r²SCAN run on CuCrTi₃Te₈ in R3m, #160 finished: formation energy = -0.66 eV/atom
r2SCAN+rVV10 run on TiPtSTe3 in P3m1, neutral Te vacancy (site 2 of 3), 24-atom cell, from the pure elements (remark: doubtful: it includes the strain energy of another functional's geometry) finished: formation energy = 1.52 eV
PBEsol+DMFT run on Ba2LaCo2TaO8 in P4/mmm finished: largest lasting moment of a d shell in the paramagnet = 2.847 μB, largest instantaneous moment of a d shell = 2.884 μB
GGA-PBEsol run on Pt₃MnSb₈ (0001) in R3̄, #148, 11.1-Å-thick slab (remark: not the ground state) finished: magnetic moment = 0.22 μB/atom
r²SCAN run on NiNbTa (110) in Fmmm, #69, 4.2-Å-thick slab finished: calculated band gap = 0.00 eV
r²SCAN run on Ir2RhAl8, (001) film, about 11 Å thick (on the ordered crystal's own axes), with Pt for the outermost Al finished: calculated band gap = 0.00 eV
HSE run on CdBa₂Te₃ in Pnma, #62, neutral vacancy on the Cd sublattice (V_Cd), calculated in a cell of 48 atoms finished: calculated widest gap near the Fermi level = 1.248 eV, net spin moment of the cell = 2 μB, largest spin moment on one atom = 0.497 μB
GGA-PBEsol run on PtNiTi₂Ge₂ in P4̄m2, #115 finished: shear modulus (Hill average) = 75.68 GPa, Young's modulus (Hill average) = 196.6 GPa, energy of mixing from TiPtGe and TiNiGe in the F-43m structure = 19.86 meV/atom, Poisson's ratio (Hill average) = 0.299, longitudinal speed of sound in a polycrystal = 5.544 km/s, transverse speed of sound in a polycrystal = 2.971 km/s
HSE run on Pd9Sn2Bi in P4/mmm finished: bulk modulus = 154 GPa
PET-OMat-S+D3(BJ) (machine-learned potential) run on GaInSSe₂ in R3m, #160, two-dimensional (2D) nanosheet, 1L finished: cleavage energy = 0.40 J/m2
HSE run on NiCs₂P₂S₆ in P2₁/c, #14 finished: calculated widest gap near the Fermi level = 2.996 eV, calculated gap between filled and empty levels = 2.996 eV, largest spin moment on one atom = 1.585 μB
HSE run on Ni₅Ta₂ (110) in Ibam, #72, 11.0-Å-thick slab (remark: doubtful: it includes the strain energy of another functional's geometry) finished: surface energy = 2.38 J/m2
r2SCAN+D3(BJ) run on SbH₄I in P4/nmm, #129 finished: volume = 17.3 Å³/atom
GGA-PBEsol run on AgKRbP in Amm2, #38 finished: calculated widest gap near the Fermi level = 1.089 eV, calculated gap between filled and empty levels = 1.089 eV
MACE-MPA-0 (machine-learned potential) run on Bi₂Ti (101) in I4/mcm, #140, 6.7-Å-thick slab finished: surface energy = 0.59 J/m2
r2SCAN+SOC run on GaIn₅Te₄Se₂ in P3m1, #156, neutral vacancy on the Te sublattice (V_Te) (site 4 of 4), 36-atom host supercell, chemical potentials taken from the elemental phases (remark: doubtful: it includes the strain energy of another functional's geometry) finished: formation energy = 1.30 eV
DFT-LDA run on Hg₆SSe₅ in C2, #5, Sb substituting for Se (Sb_Se) (site 2 of 3), on 1 of 15 sublattice sites (remark: doubtful) finished: net spin moment of the cell = 0.333 μB, largest spin moment on one atom = 0.162 μB
HSE run on PdMg₂O₄ in Cmmm, #65, S substituting for O (S_O) (4-fold site), 6.25% S-doped finished: calculated widest gap near the Fermi level = 2.728 eV, calculated gap between filled and empty levels = 2.728 eV
GGA-PBEsol run on LaRhSi2 in Cmcm, (001) surface, 6.3 Å film finished: mean distance to the nearest neighbour = 2.570 Å, distance between the film's outermost nuclei = 4.115 Å, shortest distance between two atoms = 2.357 Å
r²SCAN run on CrB-type AlHf (110), 9.3-Å-thick slab finished: surface energy = 2.30 J/m2
PET-OMat-S (machine-learned potential) run on AuPt₉Fe₂ in P4/mmm, #123, Ni substituting for Pt (Ni_Pt) (site 3 of 4), on 1 of 36 sublattice sites finished: substitution energy = -0.04 eV
r2SCAN+rVV10 run on SnMn₂S₄ in Cmmm, #65, N substituting for S (N_S) (5-fold site), on 1 of 16 sublattice sites (remark: doubtful) finished: net spin moment of the cell = 0.073 μB, largest spin moment on one atom = 4.384 μB
rev-vdW-DF2 run on Sn₅AgSr₂ in I4mm, #107, Ge substituting for Sn (Ge_Sn) (8-fold site), on 1 of 20 sublattice sites finished: density of states within about 0.4 eV of the Fermi level = 0.405 states/eV per atom
r2SCAN+D3(BJ) run on Ga₃N₂As in P3m1, #156 finished: density of states within about 0.4 eV of the Fermi level = 0.082 states/eV per atom